Computed values

Task: estimate the DFT (PBEsol) result for AgAl3As2Se2 in P-4m2.
Answer: elastic constant C13 54.01 GPa, elastic constant C33 92.80 GPa, elastic constant C44 29.07 GPa, polycrystalline Poisson's ratio ν (Hill average) 0.329, longitudinal wave velocity of the polycrystalline aggregate 4.791 km/s and isotropic aggregate V_S 2.420 km/s

Q: What does DFT (PBEsol) give for Al2BP2As in I-4m2, tetragonal?
A: The elastic constant C13 is 67.94 GPa, the elastic constant C33 is 184.1 GPa, the elastic constant C44 is 61.11 GPa, the polycrystalline Poisson's ratio ν (Hill average) is 0.266, the estimated Vickers hardness (empirical correlation) is 8.147 GPa and the longitudinal wave velocity of the polycrystalline aggregate is 7.372 km/s.

Task: estimate the DFT (PBEsol) result for NaSrTeI in R3m, rhombohedral.
Answer: elastic constant C13 12.25 GPa, elastic constant C33 24.89 GPa, elastic constant C44 8.52 GPa, polycrystalline Poisson's ratio ν (Hill average) 0.282, longitudinal wave velocity of the polycrystalline aggregate 2.756 km/s and isotropic aggregate V_S 1.518 km/s

Q: What does rVV10 give for HfSn2S5Se in P3m1?
A: The elastic constant C13 is 14.03 GPa, the elastic constant C33 is 35.64 GPa, the elastic constant C44 is 8.57 GPa and the polycrystalline Poisson's ratio ν (Hill average) is 0.261.

Task: estimate the rVV10 result for MgSc2Se4 (magnesium scandium selenide) in R-3m, rhombohedral.
Answer: elastic constant C13 25.53 GPa, elastic constant C33 37.54 GPa, elastic constant C44 5.75 GPa and polycrystalline Poisson's ratio ν (Hill average) 0.380

Q: What does DFT (PBEsol) give for K3ScNb2O8 in P-3m1?
A: The elastic constant C13 is 11.15 GPa, the elastic constant C33 is 105.6 GPa, the elastic constant C44 is 14.79 GPa, the polycrystalline Poisson's ratio ν (Hill average) is 0.256, the longitudinal wave velocity of the polycrystalline aggregate is 4.920 km/s and the isotropic aggregate V_S is 2.819 km/s.

Q: What does DFT (PBEsol) give for intermetallic Mo2Al in P-3m1, trigonal?
A: The elastic constant C13 is 119.4 GPa, the elastic constant C33 is 388.5 GPa, the elastic constant C44 is 73.87 GPa, the direction-averaged Drude plasma frequency is 5.887 eV, the in-plane Drude plasma frequency is 6.201 eV and the ħω_p,c is 5.203 eV.

Q: What does DFT (PBEsol) give for intermetallic Ni9CdIn2 in P-3m1, trigonal?
A: The elastic constant C13 is 106.8 GPa, the elastic constant C33 is 316.8 GPa, the elastic constant C44 is 60.75 GPa, the largest local magnetic moment (spin contribution) is 0.342 μ_B, the polycrystalline Poisson's ratio ν (Hill average) is 0.324 and the longitudinal wave velocity of the polycrystalline aggregate is 5.296 km/s.

Task: estimate the hybrid DFT (HSE06) result for RePt3 in I4/mmm.
Answer: elastic constant C13 250.1 GPa, elastic constant C33 480.9 GPa, elastic constant C44 196.0 GPa, polycrystalline Poisson's ratio ν (Hill average) 0.296, longitudinal wave velocity of the polycrystalline aggregate 4.981 km/s and isotropic aggregate V_S 2.683 km/s

Q: What does hybrid DFT (HSE06) give for Na2AgCuSe2 (sodium silver copper selenide) in P-6m2, hexagonal?
A: The elastic constant C13 is 15.24 GPa, the elastic constant C33 is 29.80 GPa, the elastic constant C44 is 11.15 GPa, the polycrystalline Poisson's ratio ν (Hill average) is 0.311, the longitudinal wave velocity of the polycrystalline aggregate is 3.453 km/s and the isotropic aggregate V_S is 1.808 km/s.

Task: estimate the DFT (PBEsol) result for Mg3GeN3 in R-3.
Answer: elastic constant C13 20.18 GPa, elastic constant C33 115.4 GPa, elastic constant C44 50.08 GPa, polycrystalline Poisson's ratio ν (Hill average) 0.169, longitudinal wave velocity of the polycrystalline aggregate 6.573 km/s and isotropic aggregate V_S 4.150 km/s

Task: estimate the BLYP result for BaSrCa2Bi2O in I4mm, tetragonal.
Answer: elastic constant C13 17.73 GPa, elastic constant C33 38.02 GPa, elastic constant C44 19.18 GPa, polycrystalline Poisson's ratio ν (Hill average) 0.217, longitudinal wave velocity of the polycrystalline aggregate 3.343 km/s and isotropic aggregate V_S 2.010 km/s